Computed values

(0001) surface of β-Si3N4 bearing 6.0 NH2 and 6.0 NH per square nanometer, band of the rock of CH3 bonded to N (mixed with the antisymmetric deformation of CH3 bonded to N; the highest in wavenumber of 3 such; 2 modes per cell) at the reacting site before the step N-Hf(NH2)(NMe2)2* + NH3 → N-Hf(NH2)2(NMe2)* + HNMe2 (earlier: Hf(NMe2)4 binds at N-H and loses NMe2 as HNMe2, then NH3 replaces the grafted group's NMe2 with NH2, releasing HNMe2), computational cell 1.5 nm² in area by GGA-PBEsol (remark: not checked against measurements) => IR intensity per cell from the dynamic dipole normal to the surface 19 km/mol
alpha-cristobalite SiO2 (101) surface carrying 4.9 × 10¹⁴ single silanols/cm², band of the Si-O stretch of OH bonded to Si (mixed with the bend of OH bonded to Si; motion of the slab's own bonds; the lower in wavenumber of 2 such; one mode per cell) at the reacting site after the step O-SiMe3* + SiH2Cl2 → O-SiH2Cl* + SiMe3Cl (earlier: SiMe3(NMe2) binds at O-H and loses NMe2 as HNMe2), computational cell 1.6 nm² in area by rev-vdW-DF2 (remark: not checked against measurements; the product may have lower forms) => IR intensity per cell from the dynamic dipole normal to the surface 80 km/mol